DFT results

Formula & Space group & System & Functional & Remark & Result \\
\hline
SrIn$_5$ & Cmmm & (100) surface, 7.0 Å thick film & r²SCAN & doubtful & density of states within about 0.2 eV of the Fermi level 0.440 states/eV per atom \\
Ag$_7$Cu & Cmmm & (100) surface, 11.7 Å thick film & optPBE-vdW & - & density of states within about 0.2 eV of the Fermi level 0.269 states/eV per atom \\
ZrCoC & P$\bar{6}$2m & - & HSE06 & - & density of states within about 0.2 eV of the Fermi level 0.226 states/eV per atom; spin polarisation near the Fermi level 23.79 %; largest spin moment on one atom 1.646 μB \\
PtAu$_4$ & I4/m & (101) surface, 10.3 Å thick film & PBEsol & - & density of states within about 0.2 eV of the Fermi level 0.347 states/eV per atom \\